Simulation summary

With PBEsol, we obtain for Ba2Cu2Cd2Te5 in P1 a me* of 0.36 mₑ. With HSE06, we obtain for Sr2ZrO2Se2 in I4/mmm a formation energy of -2.7 eV/atom. Calculations on GeSi4C4Sn in I-4 with PBEsol (remark: without LO-TO splitting) yield a maximum zone-center phonon frequency (no LO-TO splitting) of 761 cm⁻¹. With HSE06, we obtain for RbCdInCl6 in P312 a me* of 0.59 mₑ. With PBEsol, we obtain for BaSrPt2Al3 in Cm a D(E) averaged from about 0.2 eV below to about 0.2 eV above EF of 0.475 states/eV per atom. With SevenNet-l3i5 (machine-learned potential), we obtain for Cs2InCl5 in P4/mmm a formation energy of -1.7 eV/atom. Calculations on TlGaSeTe in P-6m2 (-1.5% biaxial strain parallel to (0001)) with r2SCAN+D3(BJ) yield an ε⊥ (normal to the (0001) plane) of 1.088 %. Calculations on Nb7Co6 mu phase (uniaxial strain ε = +2% along [1-100]) with r²SCAN yield a unit cell dimension c of 25.68 Å, a calculated density of 9.023 g cm⁻³, an average nearest-neighbor distance ⟨dNN⟩ of 2.526 Å, a shortest bond length from Nb to its first coordination sphere of 2.496 Å, a d_max from Nb to its first coordination shell of 3.195 Å and an avg. transverse strain εT of -0.505 %. With r2SCAN+SOC, we obtain for cubic Laves phase uranium dialuminide (+2.4% uniaxial deformation along [001], cell otherwise fixed) a D(E) averaged from about 0.2 eV below to about 0.2 eV above EF of 1.310 states/eV per atom, a maximum local spin moment of 2.354 μ_B and a maximum absolute site-resolved orbital moment m_orb of 1.835 μ_B. Calculations on CHP5O3 in Cc with GW (G₀W₀@LDA) yield a calculated bandgap energy of 1.9 eV. Calculations on orthorhombic tridymite (silica) in C2221 ([001]–[100] shear strain: +5.4%) with BKS (force field) yield a strain energy per atom of 3.772 meV/atom and a shear stress of 1.527 GPa. With PBEsol, we obtain for CdZnTe2 in Pna21 a hole effective mass (harmonic mean over directions) of 0.199 mₑ. Calculations on C16H8Te3 in P212121 with vdW-DF-cx yield a calculated bandgap energy of 2.0 eV. With PBEsol, we obtain for PbNi2Cl6 in P-31m (remark: without LO-TO splitting) a maximum zone-center phonon frequency (no LO-TO splitting) of 282 cm⁻¹. Calculations on Mo4Rh8Co3Ni in Cm with HSE06 (remark: doubtful) yield an atomic volume of 13 Å^3/atom. With PET-OMat-S (machine-learned potential), we obtain for Nb6FeAl2 in P-62m a softest optical mode frequency at q = 0 (negative if unstable) of 114.2 cm⁻¹. With PBEsol, we obtain for Ti3PbO in Pm-3m (in the Ti3SnO lattice) a magnetic moment per atom of 0.4 Bohr magnetons per atom. Calculations on C3H5AuClN in P21/m (at p = 0.5 GPa) with evGW0@r2SCAN yield a calculated bandgap energy of 5.9 eV. With MACE-MPA-0 (machine-learned potential), we obtain for VMnFeIn in F-43m an atomic volume of 14 Å^3/atom. With r2SCAN+rVV10, we obtain for Ag2Sb2MnSe6 in C2 (C2 ordering, 67% unlike pairs) (remark: doubtful: it includes the strain energy of another functional's geometry) an energy relative to the ordered C2/m structure of 3.698 meV/atom. With HSE06+D3(BJ), we obtain for C12H4Cl4S4 in P21/c (at p = 1 GPa) (remark: doubtful) a hole effective mass (harmonic mean over directions) of 4.268 mₑ. With PET-OMAD-S+D3(BJ) (machine-learned potential), we obtain for scheelite-type lutetium orthovanadate (biaxially strained by +1.6% in the (001) plane, cell otherwise fixed) a strain energy per atom of 4.767 meV/atom and an average in-plane stress (σxx + σyy)/2 (tensile > 0) of 3.986 GPa. With RS-DDH, we obtain for CsHI2 in I4/mcm a calculated lowest direct band-gap energy E_dir of 5.981 eV. With r2SCAN+D3(BJ), we obtain for C16H22O8 in P-1 (at p = 3 GPa) (remark: doubtful: two programs disagree under rVV10) a hole effective mass (harmonic mean over directions) of 2.054 mₑ. Calculations on Li3SbSe4 in I4/mmm with r²SCAN yield a formation energy of -0.8 eV/atom. With MEAM (force field), we obtain for CoNi5 in Cmmm (remark: without LO-TO splitting) a maximum zone-center phonon frequency (no LO-TO splitting) of 321 cm⁻¹. With MACE-MPA-0 (machine-learned potential), we obtain for Nb2Cu3Ni in P63/mmc a stiffness matrix element C44 of 65.96 GPa, a Poisson's ratio νH in the Hill approximation of 0.333, a polycrystalline P-wave velocity of 5.426 km/s, an isotropic aggregate VS of 2.715 km/s and a Debye temperature ΘD from the average sound velocity of 378.7 K. With PET-OMat-S (machine-learned potential), we obtain for AgCu2Al5 in Cm a formation energy of -0.1 eV/atom. Calculations on PbMg5Se6 in C2/m with PBEsol yield an isotropic aggregate VS of 2.692 km/s and a Debye temperature ΘD from the average sound velocity of 319.0 K. With r²SCAN, we obtain for Cs2PbF2I4 in I4/mmm (remark: doubtful) a hole effective mass (harmonic mean over directions) of 0.831 mₑ. Calculations on Na2NbVS4 in P-6m2 with LDA yield a bulk modulus B0 of 90 GPa. With LDA, we obtain for AlMoN2 in Pmma (in the VMoN2 lattice) a calculated bandgap energy of 0.0 eV.